Computed values

DFT (r2SCAN) gives Sr3VO6 (Cmc2_1) a bulk over shear modulus of 2.23, a longitudinal sound speed of 4.97 km/s, a transverse sound speed of 2.63 km/s, a mean sound speed of 2.94 km/s, a Debye temperature of 343 K and a minimum lattice thermal conductivity of 0.87 W/(m K).
r2SCAN+rVV10 gives C8H4Br3N (P2_1/c) an electron density of states mass of 10 m_e, an effective density of conduction states at 300 K of 8e+20 per cm³, a distance to the next conduction band of 0.00 eV, a hole mass of 11 m_e, a hole density of states mass of 12 m_e and an effective density of valence states at 300 K of 1e+21 per cm³.
DFT (r2SCAN) predicts that Pd3PtGe2 (Ibam) has a formation energy of -0.47 eV/atom.
DFT (r2SCAN) gives La2NiRh3Si4 (P-4m2) a mean Bader basin volume (La) of 19.9 Å³, a mean Bader basin volume (Ni) of 14.5 Å³, a mean Bader basin volume (Rh) of 20.4 Å³ and a mean Bader basin volume (Si) of 14.5 Å³.
r2SCAN+rVV10 gives Sc7CI12 (R3) a formation energy of -1.31 eV/atom.
r2SCAN+rVV10 gives Na2AgSrBr5 (Cmc2_1) a mean Bader charge (Na) of 0.88 e, a mean Bader charge (Ag) of 0.48 e, a mean Bader charge (Sr) of 1.58 e and a mean Bader charge (Br) of -0.76 e.
DFT (r2SCAN) gives HoMnCu4P3 (Pnma) a formation energy of -0.60 eV/atom.
DFT (r2SCAN) gives Hg3AsS4Cl (P63mc) a bulk over shear modulus of 1.96, a longitudinal sound speed of 2.76 km/s, a transverse sound speed of 1.52 km/s, a mean sound speed of 1.69 km/s, a Debye temperature of 172 K and a minimum lattice thermal conductivity of 0.38 W/(m K).
DFT (r2SCAN) gives Pt2InGe2 (C2/m) an interband ε2 (0.5 eV) of 20, an interband ε2 (0.75 eV) of 21, an interband ε2 (1 eV) of 24, an interband ε2 (1.25 eV) of 20, an interband ε2 (1.5 eV) of 21 and an interband ε2 (2 eV) of 25.
DFT (r2SCAN) gives PrPd2Ga (Pnma) a formation energy of -0.87 eV/atom.
r2SCAN+rVV10 predicts that C13H15AlN2 (P-1) has a shear modulus of 5.4 GPa, a Young's modulus of 14.0 GPa, a Poisson ratio of 0.29, a density of 1.34 g/cm³, a hydrostatic bulk modulus of 10.4 GPa and a universal anisotropy index of 3.8.
hybrid DFT (HSE06) gives Rb3NbTe2Se2 (Fmm2) a calculated least direct gap of 2.11 eV, a calculated band gap with spin-orbit coupling of 2.00 eV and a calculated least direct gap with spin-orbit coupling of 2.00 eV.
DFT (r2SCAN) gives Ba2YHfO6 (Fm-3m) a unscreened plasma energy of free electrons of 1.92 eV, a lowest plasmon of 1.09 eV, a width of clear window above plasmon of 4.64 eV, a sunlight absorbed by an opaque piece of 83 %, a daylight through a 10 nm film of 96 % and a mean interband ε2 from 800 to 2500 nm of 0.55.
DFT (r2SCAN) predicts that Mg13Ir (C2/m) has an elastic constant (C46) of 5.0 GPa.
DFT (r2SCAN) predicts that La2Pd3ZnSb4 (P-4m2) has a mean Bader charge (La) of 1.59 e, a mean Bader charge (Pd) of -0.75 e, a mean Bader charge (Zn) of 0.21 e and a mean Bader charge (Sb) of -0.29 e.
DFT (r2SCAN) gives TaPd6Au (P4/mmm) a shear modulus of 70.7 GPa, a Young's modulus of 189 GPa, a Poisson ratio of 0.34, a density of 13.7 g/cm³, a hydrostatic bulk modulus of 192 GPa and a universal anisotropy index of 0.70.